Relaxed structures from a DFT study of Ag on Mg's site in MgZnO2 (Pmc21)

They can include metastable forms and reference structures, such as a clean host or a free molecule. Learned potentials proposed many of the starting structures, and made any amorphous part.

A periodic cell (AgMg15O32Zn16, charge -1), relaxed in r2SCAN with forces of up to 0.12 eV/Å left:
64
Lattice="-6.5291 5.614 5.1527 -6.5291 5.614 -5.1527 -6.5291 -5.614 5.1527" pbc="T T T"
Mg -9.786 4.668 -2.58
Mg -6.525 4.669 -2.488
O -8.184 3.738 -1.974
O -4.868 3.737 -1.973
O -9.797 6.526 -1.972
Mg -6.527 0.946 -0.01
Mg -9.791 0.958 0.013
Mg -3.261 0.959 0.014
Zn -8.193 3.718 0.004
Zn -4.861 3.718 0.005
Zn -11.418 3.769 0.013
Mg -9.79 6.572 -0.019
Zn -11.416 9.351 0.011
O -6.527 4.606 0.545
O -8.141 1.839 0.589
O -4.913 1.838 0.589
O -13.055 4.727 0.591
O -9.769 4.729 0.616
O -11.411 7.447 0.589
O -11.238 1.994 0.707
O -13.055 10.049 0.743
Mg -6.526 4.601 2.516
Mg -9.796 -0.947 2.572
Mg -6.526 -0.948 2.589
Zn -14.648 1.872 2.63
Zn -11.459 1.871 2.629
Zn -8.17 1.862 2.569
Zn -4.883 1.861 2.569
Mg -13.055 4.672 2.558
Mg -9.786 4.666 2.579
Zn -14.687 7.483 2.569
Zn -11.424 7.482 2.568
O -8.163 -1.846 3.169
O -4.889 -1.845 3.168
O -9.782 0.911 3.182
O -6.526 0.928 3.18
O -8.16 3.744 3.166
O -4.892 3.744 3.165
O -14.681 3.793 3.17
O -11.428 3.792 3.17
O -16.32 6.537 3.193
O -13.055 6.537 3.176
O -9.79 6.537 3.194
O -13.054 0.921 3.31
Ag -6.527 -4.701 4.93
Mg -9.791 0.957 5.134
Mg -6.526 0.978 5.148
Zn -14.685 3.77 5.143
Zn -11.426 3.769 5.143
Zn -8.162 -1.844 5.165
Zn -8.166 3.737 5.164
Mg -13.056 0.948 5.35
O -8.171 1.833 5.742
O -14.739 1.909 5.699
O -11.372 1.908 5.698
O -9.813 -0.886 5.768
O -16.321 4.702 5.759
O -13.055 4.705 5.775
O -9.79 4.702 5.759
O -8.343 -3.618 5.86
Mg -9.795 -0.948 7.73
Zn -14.734 1.902 7.702
Zn -11.375 1.903 7.701
O -13.055 0.917 7.765

A periodic cell (AgMg15O32Zn16, charge +1, atomic moments summing to 1.8 μB), relaxed in r2SCAN with forces of up to 0.12 eV/Å left:
64
Lattice="-6.5291 5.614 5.1527 -6.5291 5.614 -5.1527 -6.5291 -5.614 5.1527" pbc="T T T"
Mg -9.794 4.662 -2.574
Mg -6.522 4.662 -2.527
O -8.16 3.752 -1.995
O -4.888 3.75 -1.993
O -9.805 6.528 -1.964
Mg -9.703 0.929 -0.015
Mg -6.527 0.947 -0.007
Mg -3.349 0.935 -0.018
Ag -13.058 1.054 0.027
Zn -8.158 3.743 -0.004
Zn -4.893 3.744 -0.004
Zn -11.401 3.779 -0.008
Mg -13.055 6.56 0.003
Mg -9.797 6.569 0.001
Zn -11.371 9.327 -0.013
O -8.124 1.873 0.593
O -4.931 1.873 0.591
O -13.055 4.675 0.594
O -9.778 4.704 0.602
O -6.527 4.705 0.582
O -11.426 7.471 0.595
O -13.041 10.219 0.619
O -11.217 1.931 0.655
Mg -6.525 4.609 2.543
Mg -9.787 -0.949 2.579
Mg -6.526 -0.948 2.578
Zn -14.713 1.87 2.624
Zn -11.398 1.872 2.634
Zn -8.152 1.866 2.575
Zn -4.903 1.865 2.573
Mg -9.788 4.65 2.57
Mg -13.055 4.654 2.57
Zn -14.68 7.48 2.584
Zn -11.433 7.479 2.582
O -8.156 -1.866 3.165
O -4.896 -1.869 3.168
O -13.055 0.933 3.164
O -9.775 0.915 3.194
O -6.527 0.918 3.189
O -14.687 3.752 3.165
O -11.422 3.755 3.168
O -8.155 3.756 3.173
O -4.894 3.755 3.169
O -16.322 6.526 3.173
O -13.057 6.522 3.174
O -9.792 6.524 3.171
Zn -8.188 -1.819 5.14
Mg -13.056 0.963 5.147
Zn -14.678 3.748 5.148
Zn -8.196 3.727 5.143
Mg -9.782 0.963 5.158
Zn -11.431 3.752 5.15
O -14.691 1.865 5.726
O -11.422 1.869 5.73
O -8.15 1.868 5.749
O -8.367 -3.667 5.795
O -9.81 -0.899 5.757
O -16.312 4.688 5.758
O -13.055 4.69 5.758
O -9.793 4.692 5.758
Mg -9.791 -0.963 7.721
Zn -14.748 1.897 7.692
Zn -11.371 1.894 7.695
O -13.063 0.93 8.185

A periodic cell (AgMg15O32Zn16, charge +3), relaxed in r2SCAN with forces of up to 0.27 eV/Å left:
64
Lattice="-6.5291 5.614 5.1527 -6.5291 5.614 -5.1527 -6.5291 -5.614 5.1527" pbc="T T T"
Mg -9.777 4.643 -2.567
O -8.186 3.716 -1.963
O -4.872 3.716 -1.963
Mg -6.529 4.656 -1.881
O -9.833 6.481 -1.895
Zn -11.164 9.174 -0.16
Mg -9.723 0.873 -0.027
Mg -6.529 0.922 -0.017
Mg -3.335 0.874 -0.028
Zn -8.25 3.641 0.039
Zn -4.808 3.641 0.039
Zn -11.33 3.847 -0.034
Mg -13.058 6.504 0.05
Mg -9.786 6.544 0.06
O -6.528 4.695 0.38
Ag -13.058 1.755 0.55
O -8.138 1.802 0.611
O -4.919 1.803 0.61
O -9.753 4.707 0.643
O -11.442 7.457 0.604
O -11.117 1.983 0.716
O -13.058 4.558 0.653
Mg -6.529 4.489 2.393
Mg -9.81 -0.971 2.585
Mg -6.529 -0.986 2.592
Zn -8.135 1.756 2.579
Zn -4.924 1.757 2.578
Mg -16.316 4.641 2.58
Mg -13.058 4.626 2.643
Mg -9.799 4.641 2.58
Zn -14.668 7.467 2.596
Zn -11.448 7.468 2.594
Zn -14.815 1.884 2.742
Zn -11.303 1.884 2.742
O -8.151 3.691 3.105
O -4.907 3.692 3.104
O -8.166 -1.888 3.178
O -4.892 -1.888 3.178
O -6.529 0.854 3.247
O -13.059 0.991 3.165
O -14.707 3.755 3.226
O -11.408 3.755 3.226
O -16.306 6.497 3.182
O -13.058 6.506 3.168
O -9.811 6.498 3.181
O -9.755 0.866 3.258
Zn -8.422 3.561 4.994
Zn -8.256 -1.767 5.118
Mg -9.8 0.931 5.213
Mg -13.058 1.049 5.185
Zn -14.665 3.76 5.199
Zn -11.451 3.76 5.199
O -9.834 -0.906 5.795
O -8.143 1.844 5.758
O -14.699 1.874 5.772
O -11.416 1.874 5.773
O -16.355 4.658 5.773
O -13.058 4.69 5.788
O -9.76 4.658 5.774
O -8.47 -3.629 5.87
Zn -14.826 1.899 7.725
Zn -11.291 1.899 7.727
O -13.059 0.841 8.166
O -13.062 0.255 9.504

A periodic cell (AgMg15O32Zn16, charge +3, atomic moments summing to 1.8 μB), relaxed in r2SCAN with forces of up to 0.11 eV/Å left:
64
Lattice="-6.5291 5.614 5.1527 -6.5291 5.614 -5.1527 -6.5291 -5.614 5.1527" pbc="T T T"
Mg -6.526 4.653 -2.514
O -8.164 3.745 -1.989
O -4.888 3.744 -1.989
O -9.8 6.534 -1.975
Mg -9.731 0.936 -0.014
Mg -3.32 0.935 -0.014
Mg -6.526 0.964 0.009
Zn -8.163 3.747 -0.01
Zn -4.891 3.746 -0.01
Zn -11.409 3.802 -0.006
Mg -13.055 6.575 0.008
Mg -9.797 6.572 0.003
Zn -11.368 9.318 -0.019
O -8.151 1.887 0.604
O -4.9 1.886 0.603
O -13.055 4.684 0.597
O -9.784 4.693 0.602
O -6.527 4.694 0.563
O -11.424 7.478 0.602
O -13.056 10.2 0.616
O -11.313 1.94 0.664
Mg -6.526 4.588 2.526
Mg -9.786 -0.962 2.577
Mg -6.526 -0.954 2.581
Mg -3.266 -0.962 2.577
Zn -8.155 1.868 2.578
Zn -4.899 1.868 2.578
Mg -16.322 4.656 2.58
Mg -13.055 4.666 2.583
Mg -9.787 4.656 2.58
Zn -14.681 7.482 2.585
Zn -11.43 7.482 2.585
Zn -14.701 1.873 2.655
Zn -11.41 1.874 2.654
O -8.153 -1.876 3.182
O -4.899 -1.876 3.182
O -13.055 0.935 3.169
O -9.782 0.92 3.178
O -6.526 0.928 3.183
O -14.687 3.749 3.169
O -11.423 3.75 3.169
O -8.157 3.747 3.171
O -4.895 3.748 3.171
O -16.326 6.539 3.172
O -13.055 6.54 3.185
O -9.784 6.539 3.172
Ag -6.524 -4.628 5.107
Zn -8.171 -1.814 5.147
Zn -8.214 3.704 5.133
Zn -14.679 3.759 5.147
Zn -11.433 3.758 5.147
Mg -13.056 0.966 5.157
Mg -9.783 0.957 5.157
O -14.692 1.878 5.721
O -11.418 1.877 5.721
O -8.266 -3.676 5.816
O -9.797 -0.922 5.755
O -8.157 1.864 5.755
O -16.318 4.69 5.752
O -13.056 4.693 5.756
O -9.794 4.69 5.752
Zn -14.748 1.906 7.674
Zn -11.363 1.906 7.673
O -13.054 0.926 8.143

A periodic cell (AgMg15O32Zn16, atomic moments summing to 0.9 μB), relaxed in r2SCAN with forces of up to 0.12 eV/Å left:
64
Lattice="-6.5291 5.614 5.1527 -6.5291 5.614 -5.1527 -6.5291 -5.614 5.1527" pbc="T T T"
Mg -9.788 4.656 -2.565
Mg -6.528 4.654 -2.541
O -8.165 3.745 -1.964
O -4.891 3.745 -1.964
O -9.811 6.517 -1.944
Mg -9.699 0.908 -0.021
Mg -6.528 0.937 0
Mg -3.357 0.909 -0.021
Zn -8.15 3.738 0.023
Zn -4.907 3.738 0.022
Zn -11.39 3.78 -0.006
Mg -13.058 6.56 0.012
Mg -9.798 6.571 0.018
Zn -11.425 9.354 0.011
Ag -13.057 1.224 0.146
O -8.121 1.856 0.601
O -4.935 1.856 0.6
O -13.057 4.669 0.603
O -9.77 4.71 0.616
O -6.528 4.691 0.631
O -11.429 7.462 0.6
O -11.149 1.948 0.667
O -13.057 10.193 0.668
Mg -9.798 -0.958 2.588
Mg -6.529 -0.963 2.587
Zn -14.714 1.861 2.64
Zn -11.401 1.861 2.64
Zn -8.154 1.861 2.585
Zn -4.903 1.861 2.584
Mg -13.057 4.65 2.577
Mg -9.789 4.645 2.578
Mg -6.528 4.658 2.614
Zn -14.678 7.486 2.58
Zn -11.437 7.485 2.58
O -8.166 -1.863 3.172
O -4.891 -1.862 3.173
O -13.057 0.926 3.205
O -9.775 0.904 3.209
O -6.529 0.904 3.198
O -8.163 3.743 3.177
O -4.892 3.743 3.176
O -14.687 3.754 3.174
O -11.427 3.754 3.174
O -16.309 6.52 3.172
O -13.057 6.517 3.184
O -9.806 6.519 3.172
Zn -8.195 -1.834 5.146
Mg -13.057 0.95 5.197
Mg -9.787 0.957 5.171
Zn -14.684 3.74 5.16
Zn -11.431 3.74 5.16
Zn -8.161 3.74 5.164
O -14.699 1.866 5.731
O -11.416 1.866 5.731
O -8.436 -3.665 5.821
O -9.815 -0.904 5.769
O -8.157 1.849 5.753
O -16.314 4.677 5.769
O -13.057 4.687 5.768
O -9.801 4.677 5.769
Mg -9.796 -0.969 7.73
Zn -14.718 1.876 7.723
Zn -11.397 1.877 7.723
O -13.057 0.957 8.188

A periodic cell (AgMg15O32Zn16, charge +2, atomic moments summing to 2.8 μB), relaxed in r2SCAN with forces of up to 0.10 eV/Å left:
64
Lattice="-6.5291 5.614 5.1527 -6.5291 5.614 -5.1527 -6.5291 -5.614 5.1527" pbc="T T T"
Mg -6.526 4.651 -2.514
O -4.885 3.749 -1.991
O -8.166 3.75 -1.991
O -9.799 6.532 -1.97
Mg -9.726 0.932 -0.015
Mg -3.326 0.932 -0.016
Mg -6.526 0.958 0.002
Zn -8.161 3.746 -0.009
Zn -4.892 3.746 -0.009
Zn -11.405 3.801 -0.005
Mg -13.055 6.571 0.005
Mg -9.798 6.572 0.002
Zn -11.366 9.319 -0.02
O -8.146 1.882 0.599
O -4.906 1.882 0.599
O -13.054 4.683 0.6
O -9.782 4.699 0.605
O -6.526 4.699 0.57
O -11.425 7.474 0.597
O -13.055 10.198 0.62
O -11.293 1.941 0.66
Mg -6.526 4.591 2.53
Mg -9.785 -0.958 2.577
Mg -3.267 -0.957 2.577
Mg -6.526 -0.95 2.576
Zn -14.704 1.872 2.65
Zn -11.407 1.873 2.649
Zn -8.152 1.864 2.578
Zn -4.903 1.864 2.578
Mg -16.321 4.658 2.579
Mg -13.055 4.668 2.583
Mg -9.788 4.657 2.579
Zn -14.681 7.481 2.585
Zn -11.431 7.48 2.585
O -8.152 -1.871 3.181
O -4.899 -1.871 3.179
O -13.055 0.932 3.168
O -9.784 0.917 3.183
O -6.527 0.921 3.187
O -14.686 3.751 3.165
O -11.423 3.752 3.165
O -8.158 3.752 3.168
O -4.893 3.752 3.168
O -16.331 6.535 3.176
O -13.056 6.535 3.184
O -9.78 6.535 3.175
Ag -6.525 -4.624 5.121
Zn -8.174 -1.814 5.149
Zn -8.216 3.705 5.133
Zn -14.678 3.761 5.148
Zn -11.434 3.76 5.148
Mg -13.055 0.965 5.154
Mg -9.783 0.957 5.155
O -14.692 1.873 5.72
O -11.418 1.872 5.72
O -8.287 -3.675 5.813
O -9.798 -0.916 5.757
O -8.155 1.861 5.75
O -16.321 4.693 5.756
O -13.055 4.697 5.758
O -9.791 4.693 5.756
Zn -14.747 1.906 7.677
Zn -11.363 1.906 7.677
O -13.054 0.925 8.151

A periodic cell (AgMg15O32Zn16, atomic moments summing to 0.9 μB), relaxed in r2SCAN with forces of up to 0.10 eV/Å left:
64
Lattice="-6.5291 5.614 5.1527 -6.5291 5.614 -5.1527 -6.5291 -5.614 5.1527" pbc="T T T"
Mg -9.797 4.636 -2.572
Mg -6.513 4.608 -2.518
O -8.171 3.73 -1.983
O -4.872 3.724 -1.966
O -9.8 6.51 -1.98
Mg -9.827 0.941 0.008
Mg -6.56 0.942 -0.008
Mg -3.326 0.957 -0.012
Zn -11.451 3.728 0.013
Zn -8.185 3.713 0.007
Zn -4.896 3.732 0.013
Mg -9.784 6.523 -0.009
Mg -13.06 6.574 0.009
Zn -11.315 9.263 -0.036
O -8.184 1.836 0.593
O -4.945 1.85 0.59
O -13.065 4.707 0.606
O -9.8 4.669 0.609
O -6.548 4.664 0.579
O -11.4 7.409 0.592
O -11.377 1.902 0.667
O -12.979 9.995 0.663
Mg -9.803 -0.954 2.575
Mg -6.528 -0.957 2.582
Zn -8.178 1.841 2.576
Zn -4.905 1.843 2.57
Zn -14.704 1.879 2.617
Zn -11.442 1.867 2.618
Mg -9.797 4.645 2.577
Mg -6.535 4.609 2.552
Mg -13.06 4.656 2.575
Zn -14.706 7.462 2.587
Zn -11.43 7.47 2.572
O -4.89 3.729 3.146
O -8.168 -1.851 3.15
O -4.904 -1.87 3.172
O -13.081 0.892 3.192
O -9.807 0.907 3.199
O -6.538 0.913 3.191
O -8.169 3.726 3.167
O -14.693 3.765 3.178
O -11.433 3.759 3.185
O -16.343 6.527 3.194
O -13.065 6.527 3.177
O -9.8 6.518 3.181
Zn -8.194 -1.746 5.122
Zn -8.182 3.691 5.144
Mg -13.072 0.942 5.188
Mg -9.828 0.971 5.163
Zn -14.679 3.747 5.161
Zn -11.429 3.752 5.164
Ag -6.784 -4.828 5.289
O -14.713 1.863 5.718
O -11.447 1.879 5.75
O -8.379 -3.547 5.797
O -9.84 -0.878 5.768
O -8.182 1.827 5.753
O -16.314 4.687 5.762
O -13.055 4.697 5.768
O -9.772 4.701 5.759
Mg -9.797 -0.952 7.727
Zn -14.727 1.884 7.713
Zn -11.45 1.857 7.757
O -13.102 0.887 8.164

A periodic cell (AgMg15O32Zn16, atomic moments summing to 0.9 μB), relaxed in r2SCAN with forces of up to 0.20 eV/Å left:
64
Lattice="-6.5291 5.614 5.1527 -6.5291 5.614 -5.1527 -6.5291 -5.614 5.1527" pbc="T T T"
Mg -6.518 4.676 -2.507
O -8.172 3.749 -2.001
O -4.873 3.746 -1.991
O -9.798 6.524 -1.978
Mg -9.778 0.938 0.003
Mg -6.533 0.96 -0.001
Mg -3.268 0.978 0.01
Zn -8.178 3.73 -0.021
Zn -4.869 3.734 -0.011
Zn -11.429 3.77 0.011
Mg -9.793 6.555 -0.019
Zn -11.371 9.311 -0.001
O -6.53 4.636 0.537
O -8.165 1.859 0.591
O -4.91 1.859 0.589
O -13.051 4.717 0.594
O -9.789 4.691 0.61
O -11.411 7.436 0.594
O -11.321 1.932 0.709
O -13.005 10.128 0.684
Mg -6.518 4.596 2.5
Mg -9.79 -0.945 2.573
Mg -6.522 -0.95 2.583
Mg -3.261 -0.949 2.562
Zn -14.677 1.884 2.626
Zn -8.158 1.869 2.576
Zn -4.888 1.865 2.57
Mg -13.059 4.677 2.566
Mg -9.779 4.671 2.582
Zn -14.688 7.483 2.575
Zn -11.427 7.482 2.578
Zn -11.449 1.875 2.681
O -4.89 -1.863 3.177
O -8.158 -1.844 3.167
O -9.783 0.923 3.176
O -6.526 0.925 3.178
O -4.891 3.748 3.165
O -14.687 3.791 3.164
O -11.423 3.788 3.159
O -8.15 3.755 3.17
O -16.334 6.546 3.19
O -13.061 6.542 3.183
O -9.788 6.54 3.192
O -13.064 0.931 3.265
Ag -6.465 -4.658 5.001
Mg -9.785 0.977 5.138
Mg -6.525 0.972 5.146
Zn -14.675 3.765 5.139
Zn -11.421 3.782 5.141
Zn -8.179 -1.806 5.157
Zn -8.152 3.749 5.158
Mg -13.061 0.956 5.282
O -14.732 1.893 5.695
O -11.392 1.907 5.698
O -8.156 1.866 5.74
O -9.775 4.713 5.746
O -8.284 -3.614 5.822
O -9.818 -0.87 5.762
O -16.313 4.697 5.759
O -13.051 4.709 5.768
Mg -9.798 -0.943 7.726
Zn -14.749 1.914 7.683
Zn -11.39 1.895 7.681
O -13.077 0.908 7.894

A periodic cell (AgMg39O80Zn40, charge -1), relaxed in r2SCAN:
160
Lattice="13.0582 0 0 6.5291 5.614 -10.3053 6.5291 11.228 5.1527" pbc="T T T"
Mg 6.529 4.659 -7.695
Mg 9.788 4.665 -7.721
Mg 13.059 4.667 -7.733
Mg 16.328 4.665 -7.721
Zn 8.147 7.481 -7.701
Zn 11.413 7.474 -7.729
Zn 14.7 7.477 -7.732
Zn 17.967 7.483 -7.7
Mg 9.778 10.261 -7.724
Mg 13.058 10.26 -7.725
Mg 16.338 10.261 -7.723
Mg 19.588 10.275 -7.72
O 6.527 6.527 -7.078
O 9.801 6.524 -7.09
O 13.058 6.536 -7.123
O 16.311 6.525 -7.091
O 11.419 9.363 -7.14
O 14.696 9.364 -7.14
O 17.969 9.385 -7.092
O 21.206 9.383 -7.094
O 13.059 12.135 -7.129
O 16.341 12.137 -7.112
O 19.589 12.148 -7.098
O 22.837 12.138 -7.113
Zn 11.418 3.771 -5.164
Zn 14.703 3.77 -5.164
Mg 13.057 6.577 -5.155
Zn 11.42 9.361 -5.15
Mg 13.058 12.187 -5.153
Zn 4.89 3.743 -5.12
Zn 8.169 3.744 -5.121
Mg 6.529 6.561 -5.117
Mg 9.791 6.577 -5.133
Mg 16.324 6.578 -5.133
Zn 8.141 9.362 -5.118
Zn 14.688 9.36 -5.15
Zn 17.972 9.361 -5.115
Mg 16.345 12.164 -5.136
Mg 19.588 12.177 -5.123
Mg 22.831 12.166 -5.137
Zn 14.702 14.953 -5.148
Zn 17.955 14.959 -5.129
Zn 21.22 14.959 -5.128
Zn 24.474 14.954 -5.15
O 13.06 4.709 -4.551
O 11.428 7.481 -4.556
O 14.686 7.481 -4.555
O 11.405 13.046 -4.568
O 14.713 13.046 -4.569
O 19.588 15.92 -4.551
O 6.53 4.688 -4.515
O 9.789 4.714 -4.522
O 16.33 4.714 -4.521
O 8.158 7.475 -4.541
O 17.958 7.474 -4.54
O 9.791 10.296 -4.54
O 13.055 10.308 -4.548
O 16.321 10.295 -4.54
O 19.586 10.323 -4.478
O 17.964 13.081 -4.528
O 21.212 13.081 -4.527
O 13.059 15.664 -4.451
O 16.33 15.915 -4.542
O 22.846 15.915 -4.542
Zn 4.9 1.868 -2.559
Zn 8.159 1.867 -2.559
Zn 11.379 1.9 -2.602
Zn 14.736 1.902 -2.603
Mg 9.79 4.672 -2.556
Mg 13.058 4.66 -2.578
Mg 16.326 4.673 -2.556
Zn 8.159 7.489 -2.558
Zn 11.426 7.493 -2.572
Zn 14.682 7.493 -2.571
Zn 17.953 7.489 -2.557
Mg 9.799 10.277 -2.576
Mg 13.057 10.286 -2.578
Mg 16.316 10.276 -2.576
Zn 11.431 13.117 -2.587
Zn 14.688 13.118 -2.588
Mg 6.529 4.656 -2.546
Mg 19.586 10.3 -2.495
Zn 17.977 13.092 -2.52
Zn 21.2 13.09 -2.517
O 4.894 3.752 -1.973
O 8.165 3.752 -1.974
O 11.423 3.77 -1.987
O 14.693 3.771 -1.987
O 6.528 6.533 -1.956
O 9.797 6.546 -1.959
O 13.055 6.537 -1.968
O 16.314 6.547 -1.96
O 8.176 9.368 -1.985
O 11.431 9.375 -1.981
O 14.683 9.375 -1.981
O 17.939 9.368 -1.984
O 9.807 12.143 -1.98
O 16.312 12.144 -1.982
O 13.059 12.154 -1.969
O 17.956 14.997 -1.999
O 21.218 14.996 -1.999
O 19.587 12.158 -1.859
O 11.415 14.982 -1.947
O 14.701 14.982 -1.947
Ag 13.058 0.934 -0.225
Mg 6.53 0.946 0.001
Mg 9.784 0.949 0.009
Mg 3.276 0.95 0.008
Zn 4.887 3.74 0.023
Zn 8.178 3.739 0.022
Zn 11.431 3.762 0.007
Zn 14.69 3.762 0.007
Mg 6.531 6.564 0.019
Mg 9.8 6.582 0.012
Mg 13.059 6.583 0.002
Mg 16.319 6.583 0.01
Zn 8.185 9.347 0
Zn 17.934 9.346 0.002
Zn 11.434 9.366 0.008
Zn 14.689 9.366 0.009
Mg 9.819 12.185 -0.015
Mg 13.06 12.188 0.002
Mg 16.301 12.186 -0.016
Mg 19.588 12.193 0.195
O 19.589 10.234 0.543
O 17.889 13.134 0.539
O 21.289 13.132 0.539
O 4.92 1.854 0.59
O 8.14 1.854 0.588
O 3.281 4.732 0.613
O 6.532 4.69 0.61
O 9.781 4.731 0.614
O 13.06 4.727 0.615
O 8.167 7.468 0.598
O 11.432 7.488 0.599
O 14.687 7.488 0.598
O 17.953 7.467 0.597
O 9.804 10.315 0.61
O 13.061 10.317 0.614
O 16.316 10.316 0.611
O 11.439 13.085 0.606
O 14.681 13.086 0.606
O 1.825 1.984 0.691
O 11.234 1.985 0.692
Mg 6.53 10.214 2.522
Zn 4.886 7.463 2.587
Zn 8.176 7.463 2.59
Zn 11.433 7.485 2.591
Zn 14.686 7.485 2.59
Mg 9.792 10.274 2.586
Mg 13.059 10.269 2.587
Mg 16.326 10.274 2.587
O 19.587 12.143 2.618
O 8.169 9.349 3.157
O 17.949 9.349 3.156
O 11.426 9.366 3.179
O 14.691 9.366 3.179
O 9.802 12.144 3.186
O 13.058 12.137 3.185
O 16.314 12.143 3.187

A periodic cell (AgMg39O80Zn40, charge +1, atomic moments summing to 1.8 μB), relaxed in r2SCAN:
160
Lattice="13.0582 0 0 6.5291 5.614 -10.3053 6.5291 11.228 5.1527" pbc="T T T"
Mg 6.533 4.658 -7.677
Mg 9.805 4.654 -7.719
Mg 13.059 4.657 -7.726
Mg 16.317 4.655 -7.72
Zn 8.202 7.492 -7.667
Zn 11.435 7.488 -7.723
Zn 14.677 7.486 -7.721
Zn 17.916 7.493 -7.67
Mg 9.802 10.28 -7.722
Mg 13.057 10.277 -7.726
Mg 16.311 10.28 -7.722
Mg 19.585 10.274 -7.719
O 6.529 6.549 -7.149
O 9.812 6.519 -7.104
O 13.056 6.523 -7.114
O 16.305 6.52 -7.106
O 11.426 9.368 -7.136
O 14.686 9.367 -7.136
O 17.949 9.374 -7.136
O 21.222 9.374 -7.137
O 19.586 12.145 -7.127
O 13.056 12.152 -7.117
O 16.317 12.151 -7.117
O 22.854 12.15 -7.117
Zn 11.432 3.755 -5.159
Zn 14.69 3.755 -5.16
Mg 6.528 6.575 -5.152
Mg 19.588 12.181 -5.154
Zn 14.747 14.942 -5.159
Zn 24.434 14.945 -5.158
Zn 4.889 3.747 -5.145
Zn 8.171 3.748 -5.144
Mg 9.803 6.567 -5.132
Mg 13.057 6.569 -5.144
Mg 16.311 6.567 -5.133
Zn 8.161 9.361 -5.14
Zn 11.425 9.356 -5.145
Zn 14.682 9.357 -5.145
Zn 17.946 9.361 -5.14
Mg 13.06 12.179 -5.147
Mg 16.327 12.175 -5.146
Mg 22.85 12.178 -5.146
Zn 17.969 14.956 -5.145
Zn 21.208 14.959 -5.147
O 6.529 4.7 -4.564
O 8.161 7.473 -4.574
O 11.43 7.476 -4.555
O 14.685 7.476 -4.556
O 17.953 7.473 -4.573
O 19.584 10.308 -4.555
O 11.428 13.091 -4.553
O 14.692 13.088 -4.553
O 17.957 13.081 -4.56
O 21.22 13.083 -4.561
O 9.801 4.692 -4.54
O 13.061 4.691 -4.54
O 16.318 4.692 -4.54
O 9.793 10.309 -4.547
O 13.055 10.313 -4.542
O 16.317 10.307 -4.546
O 13.063 15.821 -4.531
O 16.333 15.919 -4.541
O 19.589 15.922 -4.545
O 22.846 15.921 -4.542
Zn 4.91 1.877 -2.583
Zn 8.148 1.878 -2.582
Zn 11.368 1.896 -2.601
Zn 14.743 1.894 -2.604
Mg 6.527 4.662 -2.583
Mg 9.787 4.668 -2.571
Mg 13.056 4.661 -2.571
Mg 16.326 4.666 -2.569
Zn 8.156 7.489 -2.58
Zn 11.428 7.49 -2.568
Zn 14.68 7.488 -2.569
Zn 17.951 7.488 -2.58
Mg 9.797 10.269 -2.575
Mg 13.058 10.271 -2.57
Mg 16.319 10.267 -2.574
Mg 19.587 10.271 -2.582
Zn 11.432 13.093 -2.557
Zn 14.697 13.093 -2.558
Zn 17.964 13.09 -2.571
Zn 21.223 13.09 -2.572
O 14.69 3.748 -1.974
O 4.896 3.753 -1.988
O 8.16 3.755 -1.989
O 11.422 3.751 -1.975
O 6.526 6.534 -1.982
O 9.789 6.538 -1.975
O 13.055 6.525 -1.961
O 16.32 6.536 -1.975
O 8.16 9.37 -1.994
O 11.428 9.368 -1.981
O 14.688 9.367 -1.981
O 17.956 9.369 -1.993
O 9.798 12.144 -1.974
O 13.064 12.146 -1.968
O 16.328 12.142 -1.974
O 19.593 12.14 -1.971
O 11.425 14.983 -1.987
O 14.697 14.982 -1.986
O 17.961 14.973 -1.987
O 21.218 14.974 -1.987
Mg 3.348 0.929 -0.019
Mg 6.529 0.948 -0.004
Mg 9.709 0.932 -0.017
Zn 4.91 3.749 0.004
Zn 8.151 3.75 0.003
Zn 11.391 3.801 0.003
Zn 14.718 3.794 0.004
Mg 6.529 6.58 -0.007
Mg 9.787 6.595 -0.003
Mg 13.058 6.572 0.01
Mg 16.328 6.591 -0.003
Zn 8.167 9.368 -0.01
Zn 11.435 9.357 0.006
Zn 14.691 9.356 0.006
Zn 17.958 9.366 -0.01
Mg 9.802 12.179 -0.006
Mg 13.061 12.181 0.004
Mg 16.319 12.179 -0.007
Mg 19.588 12.184 -0.007
Ag 13.055 1.059 0.071
O 4.928 1.87 0.593
O 8.128 1.871 0.594
O 11.216 1.948 0.65
O 3.282 4.718 0.607
O 6.529 4.713 0.607
O 9.772 4.724 0.608
O 13.057 4.678 0.606
O 8.156 7.492 0.59
O 11.427 7.475 0.595
O 14.69 7.474 0.595
O 17.959 7.49 0.591
O 9.796 10.311 0.599
O 13.062 10.311 0.609
O 16.327 10.311 0.6
O 19.59 10.318 0.609
O 11.428 13.091 0.584
O 14.694 13.092 0.585
O 17.956 13.092 0.586
O 21.222 13.091 0.584
O 1.839 1.94 0.652
Zn 4.895 7.477 2.575
Zn 8.158 7.477 2.575
Zn 11.422 7.483 2.584
Zn 14.69 7.484 2.584
Mg 6.53 10.233 2.569
Mg 9.8 10.264 2.565
Mg 13.059 10.267 2.579
Mg 16.318 10.265 2.566
O 19.584 12.17 3.075
O 8.165 9.37 3.173
O 11.425 9.367 3.172
O 14.692 9.367 3.171
O 17.952 9.37 3.174
O 9.798 12.14 3.171
O 13.057 12.142 3.177
O 16.315 12.141 3.173
